Computed values

- Zn₂Hg₂S₃Se (Pm), in the unit cell of Cd₂Zn₂S₃Se: HSE06 hybrid DFT calculated minimum vertical band gap 1.056 eV
- cubic LaAlO3 (Pm-3m): DFT (PBE) (remark: doubtful: it includes the strain energy of another functional's geometry) ΔHf -3.23 eV per atom [experiment: La2Al2O6 (R-3c): formation enthalpy = -3588 kJ/mol (298 K)]